Simulation summary

When a (0001)-oriented surface of Ir [R-3m, no. 166] (13.3 Å film) is calculated with SG4, the vacuum work function is 5.44 eV. Measurements on Ir (Fm-3m) find a work function of 5.27 eV (thermionic).